We ran DFT (r2SCAN) on CuMg₃Rh₃Zn₂ (P6̄2m, No. 189) and found that its interband ε2 (0.5 eV) is 39, its interband ε2 (0.75 eV) is 36, its interband ε2 (1 eV) is 39, its interband ε2 (1.25 eV) is 24, its interband ε2 (1.5 eV) is 19 and its interband ε2 (2 eV) is 12.

When Bi₄In₃Sn (C2/m, No. 12) is calculated with r2SCAN+rVV10, the interband ε2 (0.5 eV) is 172, the interband ε2 (0.75 eV) is 104, the interband ε2 (1 eV) is 60, the interband ε2 (1.25 eV) is 42, the interband ε2 (1.5 eV) is 33 and the interband ε2 (2 eV) is 25.

We ran DFT (r2SCAN) on C₃NbV₅ (C2/m, No. 12) and found that its interband ε2 (3 eV) is 15 and its interband ε2 (5 eV) is 9.6.

We ran r2SCAN+rVV10 on Ba2IrPdN (P4/mmm) and found that its interband ε2 (0.5 eV) is 12, its interband ε2 (0.75 eV) is 12, its interband ε2 (1 eV) is 11, its interband ε2 (1.25 eV) is 10, its interband ε2 (1.5 eV) is 9.9 and its interband ε2 (2 eV) is 13.